DFT results

[rev-vdW-DF2+SOC] Re3S3Se2Te [P3m1]: magnetic moment per atom = 0.03 Bohr magnetons per atom